DFT results

With r2SCAN, we obtain for Nb4AsP3 [C2, no. 5] ((001) plane strained biaxially by +1.5%) an atomic volume of 16.8 Å³ per atom.
Calculations on Ga2InPAs2 [Cm, no. 8] with PBEsol (remark: without LO-TO splitting) yield a highest-frequency Γ mode without LO–TO splitting of 347 cm-1.
Calculations on magnesium orthogermanate [Cmc21, no. 36] with r2SCAN+D3(BJ) (remark: doubtful: it includes the strain energy of another functional's geometry) yield a formation enthalpy of -2.51 eV atom⁻¹.
Calculations on MoNbCN [R3m, no. 160] (under 2.5 GPa) with PET-OMAD-S (machine-learned potential) yield an atomic volume of 10.4 Å³ per atom.
Calculations on CeHCl2 [P63/mmc, no. 194] with r2SCAN+D3(BJ) (remark: doubtful: the cell isn't fully relaxed) yield an atomic volume of 21.9 Å³ per atom.
Calculations on W4S6TeSe [Cm, no. 8] with HSE06+D3 yield a density ρ of 8.134 g/cm^3, a mean nearest-neighbor separation of 2.425 Å, a lattice parameter a of 11.05 Å, a b lattice parameter of 6.399 Å, a length of lattice vector c of 7.525 Å and a cell angle beta (conventional cell) of 119.5 deg.
With HSE06, we obtain for Sc3GeSe2 [Immm, no. 71] (+3% axial strain in the [100] direction) an atomic volume of 20.8 Å³ per atom.
With r2SCAN+D4, we obtain for GaAlIn2As2Sb2 [Pm, no. 6] an atomic volume of 28.3 Å³ per atom.
Calculations on Au5Ta [C2/m, no. 12] (under 12 GPa) with r2SCAN yield a longest Au bond length in the first coordination shell of 3.026 Å and a dilatation ΔV/V of -6.232 %.
Calculations on hafnium ditelluride [P63mc, no. 186] with optPBE-vdW yield a theoretical band-gap energy of 0.00 eV.
With r2SCAN, we obtain for TaLuN2O [Pmc21, no. 26] a lowest q = 0 optical phonon frequency ν_opt (minus sign if imaginary) of 75.44 cm-1, an average ε∞ of 7.715 and a polarization-averaged long-wavelength refractive index of 2.778.
Calculations on Pb3Se4 [C2/m, no. 12] (cell parameters taken from Sn3Se4) with HSE06 yield a theoretical band-gap energy of 0.00 eV.